{"compound": "clean surface of Al2O3 in the amorphous phase", "system": "surface O atom (bonded to 3 Al; 1.3 Å below the adsorbate-free surface's top heavy atom) beside intact adsorbed acetic acid, coverage 0.90 per nm²", "method": "r²SCAN+rVV10", "remark": "one small patch, and a learned potential made the glass; at best metastable, as a reacted form is lower", "min. O-Al bond distance [Å]": 1.71, "length of the longest oxygen–aluminum bond [Å]": 1.97}